Computed values

formula & system & theory & remark & ΔE$_{pot}$ at 0.7 fs [eV] & ΔE$_{pot}$ at 4.1 fs [eV] & ΔE$_{pot}$ at 7.5 fs [eV] & ΔE$_{pot}$ at 11 fs [eV] & ΔE$_{pot}$ at 14.7 fs [eV] & ΔE$_{pot}$ at 16.4 fs [eV] \\
\hline
p(2×2)-reconstructed clean Si(100) with buckled dimers & one impact of a neutral 75 eV Ar atom, θ$_{i}$ = 0° from the normal, aim point 0.1 Å off the topmost Si, impact parameter b = 0.10 Å (top Si) and 1.82 Å (Si, 1.4 Å deep), T$_{slab}$ = 0 K, depth = 0 at the topmost host atom, positive downward & r²SCAN molecular dynamics & one trajectory, not a mean & 0.02 & 0.19 & 1.12 & 3.98 & 23.51 & 29.70 \\